Computed values

amorphous InGaZnO4 (cooled at 3 K/ps), O atom (neighbours Ga at 1.83 Å (which has 4 O), Zn at 1.89 Å (3 O), Zn at 1.97 Å (4 O); 2.54 Å from the defect) at an O vacancy holding one H (charge -1; as H on metal; the missing O was bonded to 1 Ga and 2 Zn; nearest metals Ga at 1.8 Å, Zn at 2.0 Å, Zn at 2.7 Å, Ga at 3.0 Å and Ga at 3.3 Å) | HSE06 ΔSCF on r2SCAN geometries (remark: not checked against measurements; a learned potential made the glass; metals trap two of the electrons, and in HSE06 such forms are almost never as stable as charge +1; includes a lasting rearrangement of the glass; without the cell's charged background, about 0.2 eV higher per unit of positive charge) | O 1s XPS binding energy shift vs. the mean over O atoms in the defect-free film -0.45 eV